Calculated properties

According to HISS, a V_O defect in the vicinity of the interface between a-Al$_{2}$O$_{3}$ and the (11-20) surface of ZnO (0.8 Å into the amorphous Al2O3 from interface 2, at a site bonded to 2 Al + 1 Zn, Fermi level at the VBM of ZnO, against O2 molecules) (remark: one site in one model; includes a wider rearrangement of the stack; not converged with the cell's size; a lower structure may be missing; not checked against measurements) has a formation energy (q = +2) of -1.23 eV.
According to HSE06, amorphous indium tungsten zinc oxide (In:W:Zn = 3:1:2 in atomic ratio) with interstitial hydrogen (simulation cell of 155 atoms, sample ID 4, Fermi level at the conduction band bottom, energies vs. ½H$_{2}$) (remark: a learned potential made the glass; not checked against measurements) has a formation energy of the most favorable site in the +1 charge state of -0.99 eV and a lowest formation energy over sites at charge -1, considering only hydride configurations at -1 of 0.13 eV.
At the HISS level, Ni on Al's site in rhombohedral LaAlO3 [R-3c] (net spin 1 μB at charge 0 and 2 μB at charge -1) (remark: such barriers missed their lab check, and real ones can be far lower) shows a classical activation energy for electron capture at charge 0, from the CC diagram of 1.32 eV, a Marcus barrier for conduction-band electron capture by the 0 charge state of 1.58 eV and a Marcus activation energy for hole capture by the defect in charge state -1 of 0.03 eV.
According to rev-vdW-DF2//r²SCAN+rVV10, the etch reaction BaF2(s) + 2 HCOOH(g) → Ba(HCOO)2(g) + 2 HF(g) of BaF$_{2}$ (bulk) [Fm-3m] (remark: only r2SCAN+rVV10 has a lab check's verdict) has a net reaction energy per atom removed of 3.42 eV.
According to LAK on r²SCAN geometries, an O atom (bonded to 2 In and 1 Ga at 1.84 to 2.13 Å) in In-Ga-Zn oxide (amorphous, 2:3:1 metal atomic ratio) (defect-free, melt-quenched sample 8) (remark: such values missed their lab check; a learned potential made the glass) has a ¹⁷O quadrupolar coupling constant C_Q of 5.80 MHz.
At the RPBE level, a Ge dangling bond with mixed back-bonding (two O, one Ge) near GeO$_{2}$-covered Ge(001), model 2 (1.1 Å into the amorphous GeO2 from interface 1, total charge 0, reaction: Ge-H + HF → Ge-F + H2) (remark: one path at one site in one model; not checked against measurements) shows an initial-state energy E$_{IS}$ referenced to the isolated neutral passivated dangling bond and HF(g) of 0.26 eV, a saddle-point energy measured from the neutral passivated site and a gas-phase HF molecule at infinite separation of 1.88 eV, a ΔE of the final state (reference: passivated site alone at q = 0 and free HF) of 0.68 eV and a reaction energy from isolated reactants to isolated products of -0.30 eV.
At the transition-state theory on PBEsol level, an individual Bi adatom at the Ti(0001) B-step with triangular microfacets (remark: the same calculation in r2SCAN+rVV10 missed its lab check on barriers; the program warned about an electronic state) shows a hop frequency per pathway for crossing the descending step at 25 °C of 0.00017 s⁻¹, a hop frequency per pathway for crossing the descending step at 100 °C of 0.24 s⁻¹, a hop frequency per pathway for crossing the descending step at 250 °C of 940 s⁻¹ and a hop frequency per pathway for crossing the descending step at 400 °C of 92000 s⁻¹.
According to HSE06-D3(BJ)//r²SCAN+rVV10, the reaction Zr(HCOO)4* → Zr vacancy + Zr(HCOO)4(g) at a top Zr atom (originally bonded to 6 F) on β-ZrF4(-111) (1.80 nm² cell) (remark: not checked against measurements; a state may be metastable) has a desorption energy (E$_{des}$) of the etch product of 3.15 eV.
According to binary-encounter-Bethe (BEB) theory on G0W0 levels//ωB97X-D3(BJ), gaseous SF3 (name: sulfur trifluoride) (remark: not checked against measurements) has a 12 eV total electron ionisation (EI) cross-section of 0.0208 Å², a 15 eV total electron ionisation (EI) cross-section of 0.193 Å², a 20 eV total electron ionisation (EI) cross-section of 1.04 Å², a 30 eV total electron ionisation (EI) cross-section of 3.03 Å², a 50 eV total electron ionisation (EI) cross-section of 5.22 Å² and a 70 eV total electron ionisation (EI) cross-section of 6.13 Å².
According to r²SCAN, a free-standing 0.61 nm diameter [001] nanowire of PdSi [Pnma] (12 atoms per repeat, as Pd6Si6) (remark: not checked against measurements) has a per-atom excess energy E$_{exc}$ vs. bulk (0 K) of 0.997 eV atom⁻¹ and an excess energy per unit nominal surface area at 0 K of 1.64 J/m2.
At the r²SCAN+rVV10 level, a C atom (in C4H9O; bonded to O and 3 C) of the adsorbed product of the step OH* + tBuOH → OtBu* + H2O on hydroxylated anatase TiO2(001), with 4.7 terminal OH per nm² (coverage 0.78 per nm²) (remark: the real surface's full reconstruction is left out; the product may have lower forms) shows a length of the C–O bond of 1.46 Å, a C-C bond distance of 1.52 Å and a height above the topmost non-hydrogen atom of the adsorbate-free surface of 1.6 Å.
At the r²SCAN with HSE06 band edges level, Re on Zn's site in Zn2SnO4 [P4122] (on the 4a site with 6 O neighbours at a mean 2.13 Å, with the pure elements as reservoirs) (remark: not checked against measurements) shows a formation energy with the Fermi level at midgap of 0.05 eV and a most stable charge state with the Fermi level at midgap of 2 e.
At the HISS level, Tc replacing Al in 2H-aluminum nitride (M$_{tot}$ = 0 μ_B at q = 0, M$_{tot}$ = 1 μ_B at q = -1, metastable state at q = -1) (remark: such barriers missed their lab check, and real ones can be far lower) shows a Marcus barrier for conduction-band electron capture by the 0 charge state of 0.33 eV.
According to binary-encounter-Bethe (BEB) theory on G0W0 levels//ωB97X-D3(BJ), gaseous NbF4Cl (name: chlorotetrafluoroniobium) (remark: not checked against measurements) has a total electron-impact ionization cross section at the peak of 11.4 Å² and an electron kinetic energy at the ionisation cross-section peak (E$_{peak}$) of 102 eV.
At the G0W0@ωB97X-D3(BJ)//ωB97X-D3(BJ) level, gaseous HfF4(OH2) (name: aquatetrafluorohafnium) (remark: not checked against measurements) shows a binding energy of occupied level 1 counted down from the HOMO, degenerate levels counted once of 14.4 eV, a binding energy of occupied level 2 counted down from the HOMO, degenerate levels counted once of 14.8 eV, a binding energy of occupied level 3 counted down from the HOMO, degenerate levels counted once of 15.4 eV, a binding energy of occupied level 4 counted down from the HOMO, degenerate levels counted once of 15.9 eV, a binding energy of occupied level 5 counted down from the HOMO, degenerate levels counted once of 16.0 eV and a binding energy of occupied level 6 counted down from the HOMO, degenerate levels counted once of 17.8 eV.
At the ωB97X-D3(BJ) level, the reactant complex of the gas-phase protolysis Pt(acac)2 + H2O2 → Pt(acac)(OOH) + Hacac (singlet; Hacac: acetylacetone (enol), acac: acetylacetonate) shows a distance between the Pt and O atoms whose bond is broken in the reaction of 1.99 Å, a Pt-O MBO (bond broken on reaction) of 1.18, a distance between the H and O atoms whose bond is broken in the reaction of 0.98 Å, a H-O MBO (bond broken on reaction) of 0.96, a Pt-O internuclear distance for the bond formed in going from reactants to products of 4.08 Å and a bond order (Mayer) of the Pt–O bond formed on going from reactants to products of 0.00.